Computed values

Calculations on MnAu2Ag6 (space group P-1) (+2% uniaxial strain along [100]) with r2SCAN yield a density of states N(E) averaged over approximately E_F ± 0.2 eV of 0.298 states/eV per atom, a spin polarisation of the electronic states near the Fermi level of -13.47 % and a largest local magnetic moment (spin contribution) of 4.140 μB.

Calculations on orthorhombic NbGe (space group Immm, no. 71) (ε_[100] = +0.75%, uniaxial) with r2SCAN yield a density of states N(E) averaged over approximately E_F ± 0.2 eV of 0.266 states/eV per atom, an average electron speed at the Fermi level of 3.488 10⁵ m/s, an E_strained − E_unstrained of 0.415 meV per atom and a uniaxial tensile stress (negative in compression) of 1.160 GPa.

Calculations on rhombohedral TiNb5B3 (space group R3, no. 146) (lattice fixed to that of TiNb5C3) with PBEsol yield a density of states N(E) averaged over approximately E_F ± 0.2 eV of 0.600 states/eV per atom.

Calculations on trigonal ZrV5C4 (space group P3m1, no. 156) (lattice fixed to that of ZrTi5C4) with LDA (remark: doubtful: a control may not isolate what it is meant to, or may not be quite as described) yield a density of states N(E) averaged over approximately E_F ± 0.2 eV of 0.857 states/eV per atom.

With WC, we obtain for orthorhombic Pd6NiAl2 (space group Fmmm, no. 69) a density of states N(E) averaged over approximately E_F ± 0.2 eV of 0.604 states/eV per atom.

Calculations on monoclinic Zr2FeSi2 (space group C2/m, no. 12) with HSE06 yield a density of states N(E) averaged over approximately E_F ± 0.2 eV of 0.292 states/eV per atom, a shear modulus (VRH average) of 114.0 GPa, a Young's modulus (Voigt–Reuss–Hill average) of 280.0 GPa, a Hill-averaged Poisson ratio of 0.228, a polycrystalline longitudinal sound velocity of 7.232 km s⁻¹ and a polycrystalline shear wave velocity of 4.295 km s⁻¹.

With HSE06, we obtain for hexagonal LaYNi4Ga2 (space group P-6m2, no. 187) a density of states N(E) averaged over approximately E_F ± 0.2 eV of 0.462 states/eV per atom, a shear modulus (VRH average) of 36.49 GPa, a Young's modulus (Voigt–Reuss–Hill average) of 96.93 GPa, a c11 of 181.6 GPa, a c12 of 87.29 GPa and a c13 of 52.59 GPa.

With PBEsol, we obtain for trigonal TaNb2CN2 (space group P3m1, no. 156) (lattice fixed to that of TaW2CN2) a density of states N(E) averaged over approximately E_F ± 0.2 eV of 0.376 states/eV per atom.

Calculations on tetragonal Sc5SiTe4 (space group I4/m, no. 87) with PBEsol yield a density of states N(E) averaged over approximately E_F ± 0.2 eV of 0.594 states/eV per atom.

With PBEsol, we obtain for TaWCo6 (space group Pmm2) a density of states N(E) averaged over approximately E_F ± 0.2 eV of 0.934 states/eV per atom, a spin polarisation of the electronic states near the Fermi level of -1.37 % and a largest local magnetic moment (spin contribution) of 0.629 μB.

Calculations on LaHf5N4 (space group C2/m) with TM yield a density of states N(E) averaged over approximately E_F ± 0.2 eV of 0.394 states/eV per atom.

Calculations on FeCoPtNi (space group Pmmm) (-1% biaxial strain in the (001) plane) with PBEsol yield a density of states N(E) averaged over approximately E_F ± 0.2 eV of 0.742 states/eV per atom, a spin polarisation of the electronic states near the Fermi level of -34.19 %, a largest local magnetic moment (spin contribution) of 2.831 μB, an E_strained − E_unstrained of 2.717 meV per atom and an average in-plane stress (tensile positive) of -3.604 GPa.

With MN12-SX, we obtain for rhombohedral Sb3Se4 (space group R-3m, no. 166) a density of states N(E) averaged over approximately E_F ± 0.2 eV of 0.367 states/eV per atom.

With LDA, we obtain for trigonal PbGe3C2 (space group P3m1, no. 156) (remark: doubtful) a density of states N(E) averaged over approximately E_F ± 0.2 eV of 0.130 states/eV per atom.

Calculations on tetragonal Fe7Ni (space group I4/mmm, no. 139) with HSE12s yield a density of states N(E) averaged over approximately E_F ± 0.2 eV of 0.314 states/eV per atom, a spin polarisation of the electronic states near the Fermi level of -36.01 % and a largest local magnetic moment (spin contribution) of 3.187 μB.

With LAK, we obtain for hexagonal HfPdNiAl (space group P-6m2, no. 187) a density of states N(E) averaged over approximately E_F ± 0.2 eV of 0.530 states/eV per atom.